Simulation summary

1. RbCu₂TaSe₄ (Ama2): DFT (r2SCAN) NLO coefficient d_powder 8.16 pm/V, maximum SHG coefficient d for parallel pump and harmonic polarizations 11.5 pm/V, Miller's delta 0.093 pm/V